Calculated properties

Within r²SCAN molecular dynamics, one impact of a neutral 25 eV Ar atom on Si(100)-(2×1), with one H on each dimer atom, after 6.8 exchanges per nm² of H for F (incident along the normal, aimed at a point 0.1 Å from the highest Si atom, on a line that passes 0.59 Å from F 1.5 Å above the top and 0.10 Å from Si at the top, slab at 0 K, depths below the host's highest atom, negative above it) (remark: one trajectory, not a mean) is found to have a depth of the projectile (at 42.3 fs) of -1.65 Å, a depth of the projectile (at 61.7 fs) of -1.13 Å, a depth of the projectile (at 101.8 fs) of -0.96 Å, a depth of the projectile (at 141.9 fs) of -1.31 Å, a depth of the projectile (at 210.9 fs) of -2.53 Å and a depth of the projectile (at 243.9 fs) of -3.17 Å.
One impact of a neutral 15 eV Ar atom on single-layer WS₂ (perpendicular impact 0.1 Å from the topmost atom (S), trajectory 0.10 Å from S at the top and 1.73 Å from W at −1.6 Å relative to the top, substrate T = 0 K, depth referenced to the highest host atom, negative values above it) was studied in r²SCAN molecular dynamics (remark: one trajectory, not a mean), where its depth of the projectile (at 1.3 fs) equals -3.74 Å, its depth of the projectile (at 8.9 fs) equals -3.09 Å, its depth of the projectile (at 16.7 fs) equals -2.44 Å, its depth of the projectile (at 25.1 fs) equals -1.80 Å, its depth of the projectile (at 29.4 fs) equals -1.56 Å and its depth of the projectile (at 58.5 fs) equals -1.34 Å.
One impact of a neutral 25 eV Ar atom on β-Si3N4(0001) with 6.0 NH2 and 6.0 NH per nm², after adding 2.7 HCl per nm² (incident along the normal, on a line that passes 1.67 Å from Cl 1.9 Å above the top and 1.51 Å from H 0.5 Å above the top, slab at 0 K, depths below the host's highest atom, negative above it) was studied in r²SCAN molecular dynamics (remark: one trajectory, not a mean), where its depth of the projectile (at 38.5 fs) equals -1.40 Å, its depth of the projectile (at 45.2 fs) equals -0.82 Å, its depth of the projectile (at 57.8 fs) equals 0.14 Å, its depth of the projectile (at 60.4 fs) equals 0.30 Å, its depth of the projectile (at 125.4 fs) equals 0.72 Å and its depth of the projectile (at 165.8 fs) equals -0.98 Å.
One impact of a neutral 25 eV Ar atom on Ge(100)-(2×1):Cl with one Cl per dimer Ge atom (0° incidence, line of flight 0.71 Å from Ge located 2.6 Å under the top and 1.29 Å from Ge located 4.0 Å under the top, surface temperature 0 K, depths relative to the host's highest atom, below positive) was studied in r²SCAN molecular dynamics (remark: one trajectory, not a mean), where its depth of the projectile (at 37.6 fs) equals -0.96 Å, its depth of the projectile (at 43.7 fs) equals -0.32 Å, its depth of the projectile (at 61.6 fs) equals 1.13 Å, its depth of the projectile (at 120.4 fs) equals -0.55 Å, its depth of the projectile (at 174.4 fs) equals -2.60 Å and its depth of the projectile (at 228.4 fs) equals -4.69 Å.